Simulation summary

Calculations on intermetallic RuAl12 in Im-3 with r2SCAN+rVV10+SOC yield a near-Fermi-level density of states (DOS, window half-width ≈ 0.4 eV) of 0.263 states/eV per atom.
Calculations on a sulfur dopant on a selenium site (site 2 of 3) in Ba2GeSe4 in P21/m (substituted fraction x = 1/16) with B1WC yield a calculated maximum gap around the Fermi energy of 2.514 eV and a calculated energy separation between the highest filled and lowest empty states of 2.514 eV.
With PBEsol, we obtain for intermetallic RuIr in I41/amd a calculated energy gap of 0.0 eV.
Calculations on intermetallic NbPtCu in P-6m2 with PBEsol yield a calculated energy gap of 0.0 eV.
With HSE06, we obtain for a neutral lithium interstitial in Ge2STe in Cc (32-site supercell) a calculated maximum gap around the Fermi energy of 0.590 eV and a calculated energy separation between the highest filled and lowest empty states of 0.000 eV.
Calculations on the (100) surface plane of tantalum tungsten boride (Ta2WB2) in P4/mbm (12.1 Å slab) with vdW-DF3-opt1 yield a work function of 4.5 eV.
Calculations on the (110) surface plane of intermetallic NbCoCuIn in F-43m (4.3 Å slab) with PBEsol yield a work function of 4.5 eV.
With PBEsol, we obtain for the (10-10) surface plane of lanthanum iridium antimonide (LaIrSb) in P-62m (12.9 Å slab) a near-Fermi-level density of states (DOS, window half-width ≈ 0.2 eV) of 0.472 states/eV per atom.
With GW (G₀W₀@r2SCAN), we obtain for GaAlCl4 (gallium(I) tetrachloroaluminate) in P21/c a calculated maximum gap around the Fermi energy of 6.418 eV and a calculated energy separation between the highest filled and lowest empty states of 6.418 eV.
With rVV10, we obtain for GaAl3N3Sb in P3m1 a lowest optical phonon frequency at Γ (imaginary shown as negative) of 39.58 cm-1.
Calculations on YSeF in P4/nmm with PBEsol yield a lowest optical phonon frequency at Γ (imaginary shown as negative) of 98.53 cm-1.
With LDA, we obtain for the (101) surface plane of intermetallic MgSc5Ni4 in P4/mmm (12.4 Å slab) a work function of 3.4 eV.